DFT results

1. MgCu2Si in Cmcm: DFT (r2SCAN) elastic stiffness constant C44 19.7 GPa, elastic stiffness constant C55 40.2 GPa, elastic stiffness constant C66 18.5 GPa
2. Sc6GeP2S3 in C2/m: DFT (r2SCAN) elastic stiffness constant C11 209 GPa, elastic stiffness constant C12 39.6 GPa, elastic stiffness constant C13 39.5 GPa, elastic stiffness constant C22 182 GPa, elastic stiffness constant C23 71.6 GPa, elastic stiffness constant C33 179 GPa